Al2O3 on (110) In0.5Ga0.5As, mean line of the regular As atoms inside the In0.5Ga0.5As in a stack by r2SCAN ΔSCF on HSE06 geometries (remark: one small model of the interface; the alloy is an ordered stand-in) -> As 3d binding-energy shift from gaseous AsH3, with the solid referenced to the VBM of In0.5Ga0.5As and the gas to the vacuum level -8.39 eV
Ru(acac)2(CO) adsorbed on Ru(10-15), acac: acetylacetonate by optB88-vdW//rev-vdW-DF2 (remark: the same calculation in rev-vdW-DF2 missed its lab check) -> ΔE_form (ref. Ru(s), CH4(g), H2O(g), H2(g)) 7.49 eV
amorphous oxide with a metal composition of In:Ga:Zn = 1:3:6, In atom (bonded to 6 O at 2.08 to 2.35 Å), quenched sample no. 1, free of defects by LAK on r2SCAN geometries (remark: such values missed their lab check, which had only other elements; a learned potential made the glass) -> indium-115 quadrupolar coupling C_Q -101 MHz
a regular In-O bond near the interface of amorphous Al2O3 on amorphous InGaZnO4, 2.0 Å into the amorphous InGaZnO4 from interface 1, total charge 0, reaction: In-O + H2 → In-H + H-O by DFT-r2SCAN (remark: one path at one site in one model; the bonds that change differ from those named; not checked against measurements) -> IS energy referenced to the separated reactants, neutral site and gas-phase H2 0.23 eV, E_TS − E(site⁰) − E(H2, gas) 0.97 eV, energy of the final state with respect to the neutral site plus free H2 -0.35 eV
H-terminated Si0.75Ge0.25(001)-(2×1) at the in-plane lattice parameter of Si (−1.0% strain), reaction Si2H6(g) + H* → SiH3* + SiH4(g) (exchange with a surface group; the molecule's Si atom gives one of its own H atoms to the leaving group, and takes the surface's) at a surface Si atom, periodic surface cell, 2.36 nm² by transition-state theory on RPBE//r2SCAN+rVV10 (remark: not checked against measurements; one random arrangement of the alloy) -> log10 of the reaction rate per free site in s⁻¹ from the gas at 1 Torr and 400 °C -12.5, log10 of the reaction rate per free site in s⁻¹ from the gas at 1 Torr and 600 °C -9.0, log10 of the reaction rate per free site in s⁻¹ from the gas at 1 Torr and 800 °C -6.8, log10 of the reaction rate per free site in s⁻¹ from the gas at 1 Torr and 1000 °C -5.3
amorphous oxide with a metal composition of In:Ga:Zn = 2:1:1, O atom (bonded to 2 In and 1 Ga; to 3 In and 1 Ga without the defect; 3.20 Å from the defect) at interstitial H (charge -1; as a hydroxyl; nearest metals Ga at 2.5 Å, Ga at 2.6 Å, In at 2.8 Å, Ga at 3.1 Å and Ga at 3.1 Å) by LAK on r2SCAN geometries (remark: such values missed their lab check; a learned potential made the glass; it may ionize in a larger cell; metals trap two of the electrons, and in HSE06 such forms are almost never as stable as charge +1; includes a lasting rearrangement of the glass) -> ¹⁷O C_Q 3.32 MHz
cubic intermetallic RhAl (space group No. 221), free-standing [100] nanowire (d = 1.16 nm), Al12Rh12 per period, 24 atoms in total by PBEsol + non-self-consistent spin-orbit coupling on rescaled r2SCAN geometries -> density of states at the Fermi level 0.400 states/(eV atom)
HfO2(-111) (monoclinic, fluorinated surface, 18.3 F/nm²), reaction Hf* + PMe3(g) → Hf(PMe3)* at a top Hf atom (originally bonded to already come out onto the surface, 6.3 Å from its site, and has 6 F), 1.31 nm² cell of a rebuilt version of the surface by ωB97M-V//r2SCAN+rVV10 (remark: not checked against measurements; a state may be metastable; the surface has many rebuilt forms, and lower ones may exist; the surface is metastable, as it has a lower form) -> reaction energy of the ligand uptake step -1.72 eV
Cu (space group Fm-3m), free-standing 1.14 nm thick (110) film, 9 atomic layers by PBEsol on rescaled r2SCAN geometries -> density of states at the Fermi level 0.279 states/(eV atom)
CH2C(ads) on Rh(111) by rev-vdW-DF2 -> net charge of the adsorbed species by Bader analysis -0.29 e, adsorption-induced work function shift Δφ for a surface area of 1.01 nm² per adsorbate -0.30 eV, highest unscaled harmonic adsorbate frequency ω_max 3081 cm-1
trigonal intermetallic Mg3Au (space group No. 165), geometry optimized at the r²SCAN level by PBEsol + Boltzmann transport with a constant mean free path (remark: not checked against measurements) -> three-axis-averaged transverse orbital Δρ/ρ(0) at Bℓ = 100 T nm (ℓ the mean free path) 9.7 %, three-axis-averaged transverse orbital Δρ/ρ(0) at Bℓ = 1000 T nm (ℓ the mean free path) 120 %, longitudinal orbital MR ratio [ρ(B) − ρ(0)]/ρ(0) at Bℓ = 100 T nm, three-axis mean 5.3 %, longitudinal orbital MR ratio [ρ(B) − ρ(0)]/ρ(0) at Bℓ = 1000 T nm, three-axis mean 42 %
gas-phase reaction ZrCl3(NHtBu) → ZrCl3(NH2) + Me2C=CH2 by r2SCAN-D4//PBE0-D3(BJ) (remark: not checked against measurements) -> enthalpy change of the reaction at 298 K 77.0 kJ mol⁻¹